DFT results

Q: What does DFT (PBEsol) give for orthorhombic AgCu₂GaS₄ (Pmn2₁) (-3% uniaxial strain along [001])?
A: The D(E) averaged from about 0.4 eV below to about 0.4 eV above EF is 0.654 states/eV per atom, the energy relative to the unstrained structure is 5.269 meV/atom and the uniaxial stress σ (positive in tension) is -3.017 GPa.

Q: What does rVV10 give for ZnSn3O4 (I4mm)?
A: The mean atomic volume is 18.1 Å3/atom.

Q: What does DFT (PBEsol) give for Au8In (I4/mmm) (-0.75% uniaxial strain along [110])?
A: The mean atomic volume is 17.4 Å3/atom.

Q: What does DFT-LDA give for cubic Fe₃S₄Zn (P-43m) (remark: not the ground state; doubtful)?
A: The calculated E_gap is 0.00 eV.